Q: What does DFT (PBEsol) give for tetragonal Re2BeSi (P4mm)?
A: The logarithmic average phonon frequency ω_log is 22.6 meV and the λ⟨ω²⟩ is 158 meV².

Task: estimate the DFT (PBEsol) result for tetragonal LuHf2Nb3In2 (P4/mmm).
Answer: logarithmic average phonon frequency ω_log 11.6 meV, London magnetic penetration depth of the defect-free crystal 59 nm, coherence length ξ of the defect-free superconductor 67 nm, spread of SC gap Δ(k) over the FS 158 % and λ⟨ω²⟩ 165 meV²

Q: What does DFT (PBEsol) give for rhombohedral LuHfW3Re (R3m)?
A: The logarithmic average phonon frequency ω_log is 15.7 meV and the λ⟨ω²⟩ is 66 meV².

Task: estimate the DFT (PBEsol) result for rock-salt ScC (Fm-3m).
Answer: logarithmic average phonon frequency ω_log 40.4 meV, London magnetic penetration depth of the defect-free crystal 35 nm, coherence length ξ of the defect-free superconductor 77 nm, spread of SC gap Δ(k) over the FS 64 % and λ⟨ω²⟩ 1175 meV²

Q: What does DFT (PBEsol) give for tetragonal Tc2AlSi2 (I4/mmm)?
A: The logarithmic average phonon frequency ω_log is 24.6 meV, the London magnetic penetration depth of the defect-free crystal is 65 nm, the coherence length ξ of the defect-free superconductor is 30 nm, the spread of SC gap Δ(k) over the FS is 70 % and the λ⟨ω²⟩ is 555 meV².

Q: What does DFT (PBEsol) give for tetragonal BaRu2Sb2 (I4/mmm)?
A: The logarithmic average phonon frequency ω_log is 11.3 meV and the λ⟨ω²⟩ is 39 meV².

Task: estimate the DFT (PBEsol) result for tetragonal LuHfPb (P4/nmm).
Answer: logarithmic average phonon frequency ω_log 9.8 meV and λ⟨ω²⟩ 38 meV²

Task: estimate the DFT (PBEsol) result for LuSi (Cmcm).
Answer: logarithmic average phonon frequency ω_log 19.2 meV and λ⟨ω²⟩ 172 meV²

Task: estimate the DFT (PBEsol) result for tetragonal LiRuGa2 (P4/mmm).
Answer: logarithmic average phonon frequency ω_log 17.5 meV and λ⟨ω²⟩ 127 meV²

Task: estimate the DFT (PBEsol) result for orthorhombic HfTi2N3 (Immm).
Answer: logarithmic average phonon frequency ω_log 29.9 meV, London magnetic penetration depth of the defect-free crystal 36 nm, coherence length ξ of the defect-free superconductor 73 nm, spread of SC gap Δ(k) over the FS 45 % and λ⟨ω²⟩ 1038 meV²

Task: estimate the DFT (PBEsol) result for tetragonal La2RhIn8 (P4/mmm).
Answer: logarithmic average phonon frequency ω_log 10.6 meV and λ⟨ω²⟩ 48 meV²

Q: What does DFT (PBEsol) give for ScMgRu2 (Fm-3m)?
A: The logarithmic average phonon frequency ω_log is 12.0 meV, the London magnetic penetration depth of the defect-free crystal is 45 nm, the coherence length ξ of the defect-free superconductor is 225 nm, the spread of SC gap Δ(k) over the FS is 45 % and the λ⟨ω²⟩ is 120 meV².

Q: What does DFT (PBEsol) give for cubic Li2ZnGa (F-43m)?
A: The logarithmic average phonon frequency ω_log is 18.8 meV, the London magnetic penetration depth of the defect-free crystal is 31 nm, the coherence length ξ of the defect-free superconductor is 11129 nm and the λ⟨ω²⟩ is 233 meV².

Task: estimate the DFT (PBEsol) result for orthorhombic BaPdSb2 (Cmcm).
Answer: logarithmic average phonon frequency ω_log 8.9 meV and λ⟨ω²⟩ 42 meV²

Q: What does DFT (PBEsol) give for rhombohedral InPb (R-3m)?
A: The logarithmic average phonon frequency ω_log is 5.1 meV, the London magnetic penetration depth of the defect-free crystal is 34 nm, the coherence length ξ of the defect-free superconductor is 179 nm, the spread of SC gap Δ(k) over the FS is 31 %, the λ⟨ω²⟩ is 46 meV² and the defect-free depairing current density j_dp is 49 MA/cm².

Q: What does DFT (PBEsol) give for TiMo (Fd-3m)?
A: The logarithmic average phonon frequency ω_log is 18.8 meV, the London magnetic penetration depth of the defect-free crystal is 40 nm, the coherence length ξ of the defect-free superconductor is 21 nm, the spread of SC gap Δ(k) over the FS is 30 % and the λ⟨ω²⟩ is 441 meV².

Q: What does DFT (PBEsol) give for cubic CuHg4 (Im-3m)?
A: The logarithmic average phonon frequency ω_log is 4.1 meV, the London magnetic penetration depth of the defect-free crystal is 37 nm, the coherence length ξ of the defect-free superconductor is 292 nm, the spread of SC gap Δ(k) over the FS is 36 % and the λ⟨ω²⟩ is 36 meV².

Task: estimate the DFT (PBEsol) result for ScIrSi2 (Pnma).
Answer: logarithmic average phonon frequency ω_log 23.9 meV and λ⟨ω²⟩ 153 meV²

Q: What does DFT (PBEsol) give for Hf2Ta3Re (R-3m)?
A: The logarithmic average phonon frequency ω_log is 13.1 meV, the London magnetic penetration depth of the defect-free crystal is 57 nm, the coherence length ξ of the defect-free superconductor is 201 nm, the spread of SC gap Δ(k) over the FS is 73 % and the λ⟨ω²⟩ is 120 meV².

Q: What does DFT (PBEsol) give for tetragonal La2ThIn (P4/mmm)?
A: The logarithmic average phonon frequency ω_log is 7.2 meV, the London magnetic penetration depth of the defect-free crystal is 74 nm, the coherence length ξ of the defect-free superconductor is 21 nm, the spread of SC gap Δ(k) over the FS is 24 %, the λ⟨ω²⟩ is 93 meV² and the defect-free depairing current density j_dp is 89 MA/cm².

Task: estimate the DFT (PBEsol) result for orthorhombic Ba2BeSi3 (Imm2).
Answer: logarithmic average phonon frequency ω_log 15.9 meV, London magnetic penetration depth of the defect-free crystal 76 nm, coherence length ξ of the defect-free superconductor 1002 nm and λ⟨ω²⟩ 203 meV²

Q: What does DFT (PBEsol) give for tetragonal AcIrIn5 (P4/mmm)?
A: The logarithmic average phonon frequency ω_log is 9.4 meV and the λ⟨ω²⟩ is 39 meV².

Q: What does DFT (PBEsol) give for cubic LiHf2Re (Fm-3m)?
A: The logarithmic average phonon frequency ω_log is 13.1 meV, the London magnetic penetration depth of the defect-free crystal is 47 nm, the coherence length ξ of the defect-free superconductor is 755 nm, the λ⟨ω²⟩ is 151 meV² and the thermodynamic critical field H_c at 0 K is 7 mT.

Q: What does DFT (PBEsol) give for La6ScTl (Fm-3m)?
A: The logarithmic average phonon frequency ω_log is 7.0 meV, the London magnetic penetration depth of the defect-free crystal is 81 nm, the coherence length ξ of the defect-free superconductor is 71 nm, the spread of SC gap Δ(k) over the FS is 20 % and the λ⟨ω²⟩ is 56 meV².

Task: estimate the DFT (PBEsol) result for tetragonal ordered Hg0.5Cd0.5 (P4/mmm).
Answer: logarithmic average phonon frequency ω_log 3.8 meV, London magnetic penetration depth of the defect-free crystal 31 nm, coherence length ξ of the defect-free superconductor 420 nm, spread of SC gap Δ(k) over the FS 51 % and λ⟨ω²⟩ 31 meV²

Task: estimate the DFT (PBEsol) result for rhombohedral In3Pb (R-3m).
Answer: logarithmic average phonon frequency ω_log 4.4 meV, London magnetic penetration depth of the defect-free crystal 34 nm, coherence length ξ of the defect-free superconductor 161 nm, spread of SC gap Δ(k) over the FS 27 % and λ⟨ω²⟩ 50 meV²

Task: estimate the DFT (PBEsol) result for trigonal Mo2C (P-31m).
Answer: logarithmic average phonon frequency ω_log 22.9 meV, London magnetic penetration depth of the defect-free crystal 58 nm, coherence length ξ of the defect-free superconductor 27 nm, spread of SC gap Δ(k) over the FS 33 % and λ⟨ω²⟩ 968 meV²

Q: What does DFT (PBEsol) give for tetragonal Nb2N3 (P-4m2)?
A: The logarithmic average phonon frequency ω_log is 33.5 meV, the London magnetic penetration depth of the defect-free crystal is 67 nm, the coherence length ξ of the defect-free superconductor is 86 nm, the spread of SC gap Δ(k) over the FS is 25 % and the λ⟨ω²⟩ is 1022 meV².

Task: estimate the DFT (PBEsol) result for CaYSn6 (Fm-3m).
Answer: logarithmic average phonon frequency ω_log 9.3 meV, London magnetic penetration depth of the defect-free crystal 38 nm, coherence length ξ of the defect-free superconductor 248 nm, spread of SC gap Δ(k) over the FS 28 % and λ⟨ω²⟩ 88 meV²

Task: estimate the DFT (PBEsol) result for hexagonal SrBeSi (P-6m2).
Answer: logarithmic average phonon frequency ω_log 25.4 meV, London magnetic penetration depth of the defect-free crystal 82 nm, coherence length ξ of the defect-free superconductor 1947 nm, spread of SC gap Δ(k) over the FS 129 % and λ⟨ω²⟩ 465 meV²

Task: estimate the DFT (PBEsol) result for hexagonal BaCuSi (P63/mmc).
Answer: logarithmic average phonon frequency ω_log 13.5 meV, London magnetic penetration depth of the defect-free crystal 53 nm, coherence length ξ of the defect-free superconductor 504 nm, spread of SC gap Δ(k) over the FS 63 % and λ⟨ω²⟩ 165 meV²

Task: estimate the DFT (PBEsol) result for CaLa3Sb2 (I4mm).
Answer: logarithmic average phonon frequency ω_log 8.3 meV, London magnetic penetration depth of the defect-free crystal 87 nm, coherence length ξ of the defect-free superconductor 158 nm, spread of SC gap Δ(k) over the FS 86 %, λ⟨ω²⟩ 56 meV² and thermodynamic critical field H_c at 0 K 19 mT